gallium arsenide(110) surface, 14.2 Å film by DFT-PBE -> conduction band minimum below the vacuum level 4.14 eV [measured: electron affinity 4.07 eV (single crystal, (110) face, photoelectric threshold minus gap)]
HfTiO4 (space group P21/m), (010) surface, 7.7 Å film by DFT-r2SCAN -> conduction band minimum below the vacuum level 3.44 eV
zinc-blende HgSe (space group F-43m), (110) surface, 10.9 Å film by WC -> conduction band minimum below the vacuum level 4.76 eV
In2PSb(11-20) surface (space group P3m1), 4.4 Å film by DFT-r2SCAN -> conduction band minimum below the vacuum level 3.61 eV
In2TeSe (space group R3m), atomically thin sheet, 1 layer by r²SCAN+D3(BJ) (remark: doubtful) -> conduction band minimum below the vacuum level 4.02 eV
Ga2PSb (space group P3m1), (11-20) surface, 6.2 Å film by DFT-PBE -> conduction band minimum below the vacuum level 4.60 eV
zinc-blende SiGe(110) surface, 4.0 Å film, hydrogen-capped by DFT (LDA) -> conduction band minimum below the vacuum level 3.10 eV
t-hafnium oxide(100) surface, 9.0 Å film by revPBE -> conduction band minimum below the vacuum level 1.62 eV [measured: HfO2 (phase not stated): electron affinity 2.7 eV]